DFT results

## BrCl3CoCu (P1, no. 1)
MACE-MPA-0 (machine-learned potential) results
bulk elastic modulus: 6 GPa

## L12 TaCo3 (Pm-3m)
BLYP results
D(E) averaged from about 0.4 eV below to about 0.4 eV above EF: 1.048 states/eV per atom

## Cr4Mo3 (I4/mmm, no. 139), (110) surface, film thickness 8.4 Å
r2SCAN results
electron work function: 4.7 eV

## L12 Rh3Sc, (111) surface, film thickness 9.0 Å
PBEsol results
electron work function: 4.4 eV

## Sc4Pd2CuGa (R-3m)
r2SCAN results
lattice parameter along the a axis: 4.660 angstrom
c: 22.87 angstrom

## N7Ti4Zr3 (R-3m, no. 166), carbon replacing nitrogen (site 4 of 4), 4.76% C doping
HSE03 results
D(E) averaged from about 0.4 eV below to about 0.4 eV above EF: 0.320 states/eV per atom

## IrNiGe2 (Pmc21)
PBEsol results
bulk elastic modulus: 173 GPa

## AlCuHg2S4 (I-4, no. 82)
SCAN results
average electron effective mass: 0.10 m₀

## Ge3Sb2SeTe5 (Cm, no. 8), neutral copper interstitial, 33-site supercell
HSE06 results
D(E) averaged from about 0.4 eV below to about 0.4 eV above EF: 0.305 states/eV per atom

## Mg2SeTe (R-3m)
SCAN results
remark: doubtful: it includes the strain energy of another functional's geometry
E_f: -1.1 eV atom⁻¹

## S3SbSc4 (P63/mmc, no. 194), arsenic replacing antimony, 1 out of 6
r2SCAN results
lattice parameter along the a axis: 3.773 angstrom
c: 24.97 angstrom
⟨dNN⟩ (dopant site, 6-fold coordination): 2.761 angstrom
atomic volume change ΔΩ/Ω0: -0.670 %

## Mo6NbW3 (P21/m, no. 11), (010) surface, film thickness 6.7 Å
PBEsol results
electron work function: 4.8 eV